## Ti2ZnGe3, (110) film, about 8 Å thick (on the ordered crystal's own axes), with Hf for the outermost Ti
GGA-PBEsol results
E_vac − EF: 4.1 eV

## (1 0 0) AlCuLaSi2 surface (space group I-4m2, No. 119), film thickness 4.1 Å
HSEsol results
E_vac − EF: 3.9 eV

## (1 0 0) Ga2Hf2Ti surface (space group P4/mbm, No. 127), film thickness 6.9 Å
GGA-PBEsol results
E_vac − EF: 4.0 eV

## InPtZn, (110) film, around 11 Å in thickness
HSE06 results
E_vac − EF: 4.3 eV

## La3V2N6 (space group I4/mmm), (101) surface, 11.4 Å film
HSEsol results
E_vac − EF: 3.0 eV

## (0 1 0) FeGeMn surface (space group Pmmn, No. 59), film thickness 7.5 Å
HSE12s results
E_vac − EF: 4.4 eV

## (1 0 0) As5Ga2In3 surface (space group C2, No. 5), film thickness 4.7 Å
r²SCAN results
E_vac − EF: 4.3 eV

## YFe4Ge2 (space group P42/mnm), (100) surface, 3.6 Å film
r²SCAN results
remark: doubtful
E_vac − EF: 4.4 eV

## (0 0 1) C3MoTi2 surface (space group Pnma, No. 62), film thickness 13.7 Å
HSEsol results
E_vac − EF: 4.3 eV

## LaYAu4 (space group P4/mmm), (101) surface, 10.4 Å film
LDA results
E_vac − EF: 4.6 eV

## VFePtPd (space group I-4m2), (100) surface, 3.8 Å film
HSE06 results
remark: doubtful
E_vac − EF: 4.4 eV

## (0 1 0) Co3IrRu surface (space group Imm2, No. 44), film thickness 3.5 Å
GGA-PBEsol results
E_vac − EF: 5.0 eV